1. amorphous InGaZnO4 of low density (5.24 g/cm³), O atom (bonded to 3 In and 1 Zn; 3.44 Å from the defect) at an O vacancy (charge +2; the missing O was bonded to 1 In, 1 Ga and 1 Zn; nearest metals In at 2.2 Å, Zn at 2.2 Å, Ga at 2.8 Å, Zn at 3.1 Å and In at 3.5 Å): HSE06 on r2SCAN geometries (remark: such values missed their lab check; a learned potential made the glass; includes a lasting rearrangement of the glass) quadrupole coupling C_Q of ¹⁷O 3.94 MHz